Calculated properties

Crystal  Space group  System  Functional  Remark  Average electron effective mass [m₀]
Pb2SSe  P3m1  -  TASK  -  0.27
Sn2ZrBaO7  Imma  -  PBEsol  -  0.33
Al2GaN3  Cm  -  GLLB-SC  -  0.28
TiZrO4  P-4m2  -  LAK  doubtful  1.19
Ga2AlBN4  P3m1  -  r2SCAN  -  0.31
Zr2PbBaO6  Amm2  -3% biaxial strain in the (100) plane, other dimensions held  GLLB-SC  -  0.77
BAl2PAs2  Imm2  -  PBE+D3(BJ)  -  0.35
AlInSc2O6  R3  -  LDA  -  0.51
Sc2Ge2Te5  P-3m1  -  rev-vdW-DF2  -  0.49
Ta2SrBa3O9  P-3m1  +1% biaxial strain in the (11-20) plane  PBEsol  -  0.69
PbZrSr2O6  Fm-3m  -  PBEsol  -  0.38
Li2NaRbO2  Pmn21  +1.2% uniaxial strain along [001]  PBEsol  -  0.45
ZnMgO2  R-3m  +1% biaxial strain in the (0001) plane  GLLB-SC  -  0.32
AlGaCu2Te4  I-4  -1.2% uniaxial strain along [100]  PBE+D3(BJ)  -  0.05
Al2ScYO6  P21/c  -  PBEsol  -  0.47
Al4Ga4P3As5  Pm  -0.8% uniaxial strain along [010]  r2SCAN  doubtful  0.19